Computed values

Crystal  Symmetry  System  Functional  Remark  Length of the most stretched Nb–Nb bond at 14% shear strain [angstrom]  Length of the most stretched Nb–Nb bond at 17.5% shear strain [angstrom]  Length of the most stretched Nb–Nb bond at 21% shear strain [angstrom]  Length of the most stretched Nb–Nb bond at 22.8% shear strain [angstrom]  Length of the most stretched Nb–Nb bond at 24.5% shear strain [angstrom]
Nb  Im-3m, cubic  sheared along [-1-11] on (112), cell otherwise free to relax  DFT (r2SCAN)  the structure may change to another form before the highest stress  3.481  3.548  3.615  3.649  3.684